r²SCAN gives Cl1 O4 Ru1 Sr1 (P-1) a field gradient Vzz (Sr) of -2.20 ×10²¹ V/m², a field gradient's asymmetry (Sr) of 0.55, a quadrupole coupling size (Sr) of 16.2 MHz, a highest NQR line (Sr) of 2.64 MHz, a field gradient Vzz (Ru) of -12.0 ×10²¹ V/m² and a field gradient's asymmetry (Ru) of 0.36. r²SCAN predicts that Zr3Au4Ge2 (P-62m) has a mean Bader basin volume (Zr) of 14.6 Å³, a mean Bader basin volume (Au) of 21.3 Å³ and a mean Bader basin volume (Ge) of 19.2 Å³. r2SCAN+rVV10 gives Tl2US3 (thallium uranium sulfide) (P2_1/m) a nearest neighbours (U–S) of 2.61 Å and a nearest neighbours (Tl–S) of 3.03 Å. HSE predicts that Br1 Ca4 H1 N2 (R-3m) has a calculated least direct gap of 3.25 eV and a calculated band gap with spin-orbit coupling of 3.25 eV. r²SCAN gives ZnGa2Al intermetallic (P4/mmm) a field gradient Vzz (Zn) of -0.27 ×10²¹ V/m², a field gradient's asymmetry (Zn) of 0.00, a quadrupole coupling size (Zn) of 0.809 MHz, a highest NQR line (Zn) of 0.243 MHz, a field gradient Vzz (Ga) of -1.53 ×10²¹ V/m² and a field gradient's asymmetry (Ga) of 0.00. r²SCAN gives Sc3Pt7Si4 (scandium platinum silicide) (C2/m) a unscreened plasma energy of free electrons of 2.91 eV, a least unscreened plasma energy over polarisations of 2.24 eV, a lowest plasmon of 19.82 eV, a sunlight absorbed by an opaque piece of 47 %, a daylight through a 10 nm film of 24 % and a width of hyperbolic range of 0.00 eV. r2SCAN+U gives NiSnF6 (nickel tin fluoride) (R-3) a nearest neighbours (Sn–F) of 1.97 Å and a nearest neighbours (Ni–F) of 2.00 Å. r2SCAN+U predicts that AgCuFeO4 (silver copper iron oxide) (C2/m) has a mean Bader charge (Ag) of 0.84 e, a mean Bader charge (Cu) of 1.24 e, a mean Bader charge (Fe) of 1.93 e and a mean Bader charge (O) of -1.00 e.